Simulation summary

Calculations on an O atom (bonded to 2 In and 1 Ga; 2.90 Å from the defect) at an O vacancy holding one H (charge +1; as H on metal; the missing O was bonded to 2 In and 1 Zn; nearest metals Zn at 2.1 Å, In at 2.1 Å, In at 2.1 Å, Ga at 3.0 Å and Zn at 3.5 Å) in amorphous InGaZnO4 generated with a cooling rate of 3 K/ps with HSE06 on r2SCAN geometries (remark: such values missed their lab check; a learned potential made the glass) yield a NQCC C_Q for ¹⁷O of 5.40 MHz.